crystal & space group & case & experiment & functional & remark & calculated E_gap [eV] \\
\hline
SmTaO4 & C2/c & - & optical gap 3.68 eV (diffuse reflectance) & r2SCAN meta-GGA & 4f levels left out & 4.6 \\
Ag2MgGeSe4 & I-4 & start: HSE06 & - & GW (G₀W₀@HSE06) & - & 2.0 \\
NP₃Sr₆ & P2₁/c & - & - & an optimally tuned hybrid with spin-orbit coupling & - & 1.9 \\
BeIn₈P₈S₈Zn₇ & P1 & - & - & HSE06 hybrid DFT & - & 1.7 \\
SrS3 & Aea2 & - & - & HSEsol & - & 2.0 \\
Hg₇S₁₆SnZn₈ & P1 & - & - & r2SCANh & - & 1.2 \\
RbPrB12 & Fm-3m & - & - & r2SCAN meta-GGA & 4f levels left out & 0.0 \\
Ag₂S₄SnZn & I4̄ & - & - & r2SCAN meta-GGA & - & 1.0 \\
BaIn₂P₂ & P6₃/mmc & - & - & HSE06 hybrid DFT & - & 0.7 \\
In₂SeSi & I4̄2d & - & - & TASK & - & 1.5 \\
MgZnS2 & Pna21 & - & - & HSE06 hybrid DFT & - & 4.0 \\
Br₂C₃Ca₃ & Cmcm & - & - & r2SCAN+rVV10 & - & 1.5 \\
CuPt-ordered Ga₀.₅Al₀.₅As & - & - & - & HSE06+D3 & - & 1.9 \\
AsO₅P & P2₁2₁2₁ & - & - & HSE06 hybrid DFT & - & 4.5 \\
beta-PrZnPO & R-3m & - & - & HSE06 hybrid DFT & 4f levels left out & 2.0 \\
AgBaLaTe₃ & Pnma & - & - & HSE06 hybrid DFT & - & 1.6 \\
Lu2MgSe4 & Fd-3m & - & - & DD-r2SCANH with spin-orbit coupling & - & 2.7 \\
NiO₆TeTi & P4₂nm & - & - & r2SCAN+U & - & 2.5 \\
Sr23ScSn4O32 & Cmmm & - & - & r2SCANh & - & 0.0 \\
BaLa₂MgO₅ & Immm & - & - & HSE06 hybrid DFT & - & 4.0 \\
NiPdSi & P6̄2m & - & - & r2SCAN meta-GGA & - & 0.0 \\
Ge₂MnTe₄ & R3̄m & - & - & r2SCAN+rVV10 & - & 0.0 \\
perovskite GaO₃Y & - & - & - & DD-r2SCANH with spin-orbit coupling & - & 7.0 \\
cubic perovskite BaO₃Ti & - & - & band gap 3.41 eV (thermal gap from high-temperature equilibrium conductivity (above 600 C), conductivity minimum vs PO2) & HSE06 hybrid DFT & - & 3.2 \\
orthorhombic InLaO₃ & - & - & - & G0W0 with spin-orbit coupling & - & 4.7 \\
beta-CN₂Sr & - & start: r²SCAN & - & GW (G₀W₀@r2SCAN) & - & 5.5 \\
Bi₅NaO₈ & P1̄ & - & - & r2SCAN meta-GGA & - & 2.6 \\
Ca₂₇O₅₃Se & I4mm & - & - & HSE06 hybrid DFT & - & 3.6 \\
Cd₃InSbTe₃ & R3m & - & - & G0W0 with spin-orbit coupling & - & 0.9 \\
F₈NaO₂₄S₈Tl₇ & Cm & - & - & HSE06 hybrid DFT & - & 6.2 \\
BaPdS₂ & Cmcm & - & - & HSE06 hybrid DFT & - & 1.2 \\
Ti2SnO6 & P-31m & - & - & HSE06 hybrid DFT & - & 3.5 \\